At the MS-B86bl level, In3Al2B3P8 [P222] (-1% biaxial strain in the (010) plane) (remark: doubtful) shows an average electron effective mass of 0.61 m_e. At the PBEsol level, In5CN4 [I4/m] (+1.5% biaxial strain in the (110) plane) shows an average DOS within approximately ±0.2 eV of the Fermi level of 0.459 states/eV per atom, an E_strain of 4.895 meV atom⁻¹ and a mean in-plane normal stress in the tension-positive convention of 4.238 GPa.